DFT results

When WMnB8 (space group P2/m) is calculated with LDA, the density of states within about 0.2 eV of the Fermi level is 0.202 states/eV per atom, the spin polarisation near the Fermi level is 22.18 % and the largest spin moment on one atom is 0.517 μB.
We ran PBEsol on tantalum arsenide (space group Fm-3m) and found that its density of states within about 0.2 eV of the Fermi level is 0.759 states/eV per atom, its mean Fermi velocity is 6.252 10⁵ m/s, its shear modulus (Hill average) is 47.61 GPa, its Young's modulus (Hill average) is 130.7 GPa and its energy relative to the I41md structure is 585.5 meV/atom.
We ran vdW-DF-cx on TiOs (space group Pm-3m) (on the lattice of HfOs) and found that its density of states within about 0.2 eV of the Fermi level is 0.194 states/eV per atom and its mean Fermi velocity is 6.340 10⁵ m/s.
We ran PW91 on PdNiSi2 (space group Pmn21) (+1% biaxial strain in the (100) plane) and found that its density of states within about 0.2 eV of the Fermi level is 0.283 states/eV per atom.
When platinum monogermanide (space group P213) is calculated with r2SCAN (remark: doubtful), the density of states within about 0.2 eV of the Fermi level is 0.318 states/eV per atom.
When NiAg (space group Pm-3m) is calculated with revPBE (remark: doubtful), the density of states within about 0.2 eV of the Fermi level is 1.185 states/eV per atom and the spin polarisation near the Fermi level is -57.27 %.
We ran rev-vdW-DF2 on Hf3V2N5 (space group R-3m) (+2% biaxial strain in the (0001) plane) and found that its density of states within about 0.2 eV of the Fermi level is 0.528 states/eV per atom.
When KAlSTe (space group Pmm2) is calculated with PBE+D4, the density of states within about 0.2 eV of the Fermi level is 0.061 states/eV per atom.
When NbW2Mo (space group Imm2) (+3.6% shear strain between [001] and [100]) is calculated with LDA, the density of states within about 0.2 eV of the Fermi level is 0.441 states/eV per atom.
We ran PBEsol on Mn2SSe (space group P-6m2) (at 20 GPa) (remark: doubtful) and found that its density of states within about 0.2 eV of the Fermi level is 0.360 states/eV per atom.
When Ru (P63/mmc) is measured, the melting point is 2310 °C (cph). When hexagonal close-packed ruthenium is calculated with PBEsol, the density of states within about 0.2 eV of the Fermi level is 0.791 states/eV per atom and the melting point is 2746 K.
We ran LDA on ReSSe (space group R3m) and found that its density of states within about 0.2 eV of the Fermi level is 1.001 states/eV per atom and its mean Fermi velocity is 2.295 10⁵ m/s.
When PtNiCu2 (space group R3m) is calculated with optB88-vdW, the density of states within about 0.2 eV of the Fermi level is 0.896 states/eV per atom, the mean Fermi velocity is 3.513 10⁵ m/s, the spin polarisation near the Fermi level is -44.29 % and the largest spin moment on one atom is 0.360 μB.
When CaCoNiAs2 (space group I-4m2) (+1% biaxial strain in the (110) plane) is calculated with LDA, the density of states within about 0.2 eV of the Fermi level is 0.877 states/eV per atom, the spin polarisation near the Fermi level is -21.08 % and the largest spin moment on one atom is 0.389 μB.
When NbSi4C3Ge2 (space group P3m1) (at 12 GPa) is calculated with PBEsol, the density of states within about 0.2 eV of the Fermi level is 0.351 states/eV per atom.
When TaWSe4 (space group P-6m2) is calculated with r2SCAN, the density of states within about 0.2 eV of the Fermi level is 0.408 states/eV per atom.